Simulation summary

Compound	Symmetry	Case	Theory	Remark	Result
a-InGaZnO4 surface, OH coverage 6.9 nm⁻²	-	reaction O-H* + O-WCl4* → (O)2WCl3* + HCl (later ligand exchange; following O-H* + WCl5 → O-WCl4* + HCl; the grafted W is bonded to one O and one OH of the surface), surface cell area 1.16 nm²	RPBE//r2SCAN+rVV10	r2SCAN+rVV10 missed its lab check on barriers; charge probably enters the slab's conduction band, so it's sensitive to the k-mesh and method; may be largely strain; one patch of a glass that a learned potential made; other bonds change too; the reference surface relaxed to a lower form; the saddle covers only part of the step; the starting fragment isn't quite the equation's	overall energy barrier including desorption (largest rise from any state to a later one) 0.28 eV
monoclinic hafnium dioxide	P2_1/c	N–Zr defect pair (N_O–Zr_Hf), charge +2, spin 1/2, on the O site with 3 Hf at a mean 2.08 Å, about C1 symmetry, nucleus: N with 1 O at 1.38 Å, 1 Zr at 2.15 Å and 1 Hf at 2.24 Å, part of the defect and with the most spin	hybrid DFT (HSE06)	-	isotropic hyperfine parameter A_iso of ¹⁴N 34.1 MHz; nitrogen-14 anisotropic hyperfine parameter (A∥ − a)/2 40.1 MHz; ¹⁴N nuclear quadrupole coupling constant -6.93 MHz; electric field gradient asymmetry parameter 0.52; N↑ − N↓ in the atom's Voronoi cell 0.780 electrons; s contribution to the site's PAW-sphere spin magnetisation 0.022 electrons
a-In-Ga-O (cation ratio In:Ga = 1:1)	-	O atom (bonded to 2 In and 2 Ga at 1.87 to 2.47 Å), defect-free, melt-quenched sample 8	r2SCAN with semicore states	such values missed their lab check; a learned potential made the glass	¹⁷O quadrupolar coupling constant C_Q -3.44 MHz
bare wurtzite ZnO(10-10)	-	ordered monolayer of the phosphonic acid C6H2F5O3P (R-PO(OH)2 → RPO3H* + H*, R = pentafluorophenyl, H* on a surface anion), 2.39 × 10¹⁴ molecules/cm², 2 per cell	optB88-vdW on rev-vdW-DF2 geometries	not checked against measurements; protons moved, so the layer isn't quite the equation's product	reaction energy per molecule relative to the uncoated surface and gas-phase molecules (negative = favorable) -3.86 eV
the reaction Mo(NH)(PF3)4* → Mo(NH)(PF3)3* + PF3* on Mo/N-terminated β-Mo2N(001)	-	-	harmonic transition-state theory on optB88-vdW//rev-vdW-DF2	the same calculation in rev-vdW-DF2 missed its lab check on barriers; a bond is so stretched that an adsorbate may be little more than its pieces; further bonds break past the saddle	200 °C forward rate constant, log10(k/s⁻¹) 12.7; 300 °C forward rate constant, log10(k/s⁻¹) 12.7; 400 °C forward rate constant, log10(k/s⁻¹) 12.7
c-indium sesquioxide	-	In-site Cd (Cd_In), indium site having 6 oxygen neighbours, mean distance 2.19 Å, excess of spin-up over spin-down worth 2 μB at charge +1 and 1 μB at charge 0	DFT (r2SCAN)	the same atoms are lower as another defect; the host also self-traps holes; from an extrapolated curve; such barriers missed their lab check, and real ones can be far lower	classical hole capture barrier at charge 0 from the configuration coordinate diagram 0.08 eV; hole capture barrier from Marcus theory (initial charge state 0) 0.09 eV
Ca2CdPt2	Immm	-	r2SCAN with spin–orbit coupling	not checked against measurements	a-axis Drude plasma energy squared 29.8 eV²; square of the intraband plasma energy along the b axis 20.2 eV²; c-axis Drude plasma energy squared 16.3 eV²
a-Ga-Zn-O (cation ratio Ga:Zn = 1:1)	-	O atom (bonded to 2 Ga and 2 Zn; 3.39 Å from the defect) at interstitial H (charge +1; as a hydroxyl; nearest metals Ga at 2.4 Å, Zn at 2.4 Å, Ga at 2.7 Å, Ga at 2.7 Å and Zn at 2.9 Å)	HSE06 on r2SCAN geometries	such values missed their lab check; a learned potential made the glass; includes a lasting rearrangement of the glass	¹⁷O quadrupolar coupling constant C_Q 2.89 MHz
gas-phase ligand exchange TaH3Cp2 + SiH3N(CH3)2 → TaH2(N(CH3)2)Cp2 + SiH4	-	-	ωB97M-V//ωB97X-D3(BJ)	not checked against measurements	enthalpy of reaction at 298 K 64.3 kJ/mol; Gibbs free energy of reaction at 100 °C and 1 bar 76.2 kJ/mol; Gibbs free energy of reaction at 200 °C and 1 bar 79.4 kJ/mol; Gibbs free energy of reaction at 300 °C and 1 bar 82.7 kJ/mol; Gibbs free energy of reaction at 400 °C and 1 bar 85.9 kJ/mol
gaseous SiF2I2	-	name: difluorodiiodosilane	binary-encounter-Bethe (BEB) theory on G0W0 levels//ωB97X-D3(BJ)	this method missed its lab check	maximum total electron-impact ionization cross section 14.5 Å²
Zr2Al2O7 in non-crystalline form	-	reaction Al-O + H2 → Al-H + H-O of one molecule with one Al-O bond, product state of a bond of 1.73 Å taken as typical, attacked Al having 4 O neighbours, leaving O having 2 Al and 1 Zr neighbours at 117° and 130° from the bond	r2SCAN+rVV10	a learned potential made the glass; the attacked bond doesn't fully break	atoms-in-molecules (AIM) charge on the Al undergoing attack 2.46 e; Bader charge of the leaving oxygen -1.47 e; partial charge (Bader) on the attacking H of the molecule -0.76 e; net Bader charge on the transferring H 0.64 e
P6₃mc phase of InN with 1.39% of its indium atoms replaced by silicon (4.5×10²⁰ cm⁻³)	-	periodic neutral impurities, r2SCAN lattice of the undoped host, spin-orbit coupling neglected	TASK on r2SCAN geometries	not checked against measurements	valence-band shift ΔEv relative to the undoped crystal, aligned at the host cores -0.026 eV; retained spectral weight at the valence band maximum (VBM) 96 %; Si-projected weight of the valence-band edge 0.1 %; dopant-induced CB edge shift (host-core reference) -0.036 eV; Bloch spectral weight of the CB edge 99 %; Si share of the CB edge 0.4 %